Computed values

* solid Ga(C3H9As)Cl3 (C3H9As has SMILES C[As](C)C), molecular solid, P21/m, 2 f.u. per primitive cell: rev-vdW-DF2 mean r(Ga–Cl) 2.203 angstrom, mean r(Ga–As) 2.457 angstrom, shortest intermolecular chlorine–hydrogen contact distance 2.66 angstrom, shortest intermolecular chlorine–carbon contact distance 3.62 angstrom, shortest intermolecular arsenic–chlorine contact distance 3.93 angstrom, shortest intermolecular gallium–chlorine contact distance 4.05 angstrom
* solid Ga2(NEt2)2(tBu)Cl3, molecular solid, P21/c, 4 f.u. per primitive cell: rev-vdW-DF2 mean r(Ga–Cl) 2.200 angstrom, mean r(Ga–C) 2.004 angstrom, mean r(Ga–N) 2.025 angstrom, shortest intermolecular chlorine–hydrogen contact distance 2.77 angstrom, intermolecular d_min(H···H) 2.16 angstrom, shortest intermolecular chlorine–carbon contact distance 3.47 angstrom